Simulation summary

Task: estimate the r²SCAN-D4//ωB97X-D3(BJ) result for the gas-phase dissociation dmamp → (CH3)2NCH2C(O)CH3 + CH3 (parent molecule: 1-dimethylamino-2-methyl-2-propoxyl radical) (remark: not checked against measurements).
Answer: BDE(0 K) 0.33 eV

Task: estimate the PBE0-D3(BJ)//ωB97X-D3(BJ) result for the gas-phase dissociation MoCl2(PMe3)2 → MoCl(PMe3)2 + Cl (remark: not checked against measurements; a ground state's spin is unsure).
Answer: BDE(0 K) 4.61 eV

Q: What does PBE0-D3(BJ)//ωB97X-D3(BJ) give for the gas-phase dissociation Hthd → thd + H (parent molecule: 2,2,6,6-tetramethyl-3,5-heptanedione (enol), thd: the neutral radical of the 2,2,6,6-tetramethyl-3,5-heptanedionato ligand) (remark: not checked against measurements)?
A: The BDE(0 K) is 4.10 eV.

Task: estimate the B2GP-PLYP-D3(BJ)//ωB97X-D3(BJ) result for the gas-phase dissociation TiCl4(OMe2) → TiCl4 + Me2O (remark: not checked against measurements).
Answer: BDE(0 K) 0.44 eV